Formula	Space group	Functional	Result
La2YSi2	P4/mbm	r2SCAN	main component Vzz of the EFG tensor at Si 2.67 ×10²¹ V/m²; silicon electric field gradient (EFG) asymmetry parameter 0.11
RuZrB₄	#65	r2SCAN	main component Vzz of the EFG tensor at Zr 1.91 ×10²¹ V/m²; zirconium electric field gradient (EFG) asymmetry parameter 0.39; Zr quadrupolar coupling constant CQ (absolute value) 8.12 MHz; position of the highest-frequency peak in the zirconium NQR spectrum 2.37 MHz; main component Vzz of the EFG tensor at Ru 0.70 ×10²¹ V/m²; ruthenium electric field gradient (EFG) asymmetry parameter 0.12
Mn(VO)2(PO4)2	P21/c	r2SCAN+U	main component Vzz of the EFG tensor at Mn -3.16 ×10²¹ V/m²; manganese electric field gradient (EFG) asymmetry parameter 0.25; Mn quadrupolar coupling constant CQ (absolute value) 25.2 MHz; position of the highest-frequency peak in the manganese NQR spectrum 7.46 MHz; main component Vzz of the EFG tensor at V 6.93 ×10²¹ V/m²; vanadium electric field gradient (EFG) asymmetry parameter 0.26
TiCs₂F₆	#225	r2SCAN	main component Vzz of the EFG tensor at Cs 0.00 ×10²¹ V/m²; main component Vzz of the EFG tensor at Ti 0.00 ×10²¹ V/m²; main component Vzz of the EFG tensor at F 3.65 ×10²¹ V/m²; fluorine electric field gradient (EFG) asymmetry parameter 0.00
RhCaTeO₆	#149	r2SCAN	main component Vzz of the EFG tensor at Te 9.40 ×10²¹ V/m²; tellurium electric field gradient (EFG) asymmetry parameter 0.17; main component Vzz of the EFG tensor at O -12.0 ×10²¹ V/m²; oxygen electric field gradient (EFG) asymmetry parameter 0.66; O quadrupolar coupling constant CQ (absolute value) 7.45 MHz; position of the highest-frequency peak in the oxygen NQR spectrum 2.08 MHz
BiIr₄La₂Sb₃	#115	r2SCAN	main component Vzz of the EFG tensor at La 4.25 ×10²¹ V/m²; lanthanum electric field gradient (EFG) asymmetry parameter 0.16; La quadrupolar coupling constant CQ (absolute value) 21.2 MHz; position of the highest-frequency peak in the lanthanum NQR spectrum 4.52 MHz; main component Vzz of the EFG tensor at Bi -28.6 ×10²¹ V/m²; bismuth electric field gradient (EFG) asymmetry parameter 0.00
Rb₆SeI₂Cl₂	#12	r2SCAN+rVV10	main component Vzz of the EFG tensor at Cl 0.45 ×10²¹ V/m²; chlorine electric field gradient (EFG) asymmetry parameter 0.51; Cl quadrupolar coupling constant CQ (absolute value) 0.884 MHz; position of the highest-frequency peak in the chlorine NQR spectrum 0.461 MHz
Pt₂RhSc₅	#55	r2SCAN	main component Vzz of the EFG tensor at Rh -18.6 ×10²¹ V/m²; rhodium electric field gradient (EFG) asymmetry parameter 0.52
Sc4MgC2Te	P-6m2	r2SCAN	main component Vzz of the EFG tensor at Mg -1.22 ×10²¹ V/m²; magnesium electric field gradient (EFG) asymmetry parameter 0.00; Mg quadrupolar coupling constant CQ (absolute value) 5.89 MHz; position of the highest-frequency peak in the magnesium NQR spectrum 1.77 MHz; main component Vzz of the EFG tensor at C 0.47 ×10²¹ V/m²; carbon electric field gradient (EFG) asymmetry parameter 0.00
HgCo(SCN)4	I-4	r2SCAN	main component Vzz of the EFG tensor at N -2.95 ×10²¹ V/m²; nitrogen electric field gradient (EFG) asymmetry parameter 0.64; N quadrupolar coupling constant CQ (absolute value) 1.46 MHz; position of the highest-frequency peak in the nitrogen NQR spectrum 1.33 MHz; main component Vzz of the EFG tensor at S 19.4 ×10²¹ V/m²; sulfur electric field gradient (EFG) asymmetry parameter 0.74
Bi₄As₃Te	#6	r2SCAN+rVV10	main component Vzz of the EFG tensor at Te -12.3 ×10²¹ V/m²; tellurium electric field gradient (EFG) asymmetry parameter 0.61
NbSe₂Br₂	#2	r2SCAN+rVV10	main component Vzz of the EFG tensor at Nb 7.26 ×10²¹ V/m²; niobium electric field gradient (EFG) asymmetry parameter 0.37; Nb quadrupolar coupling constant CQ (absolute value) 56.1 MHz; position of the highest-frequency peak in the niobium NQR spectrum 9.26 MHz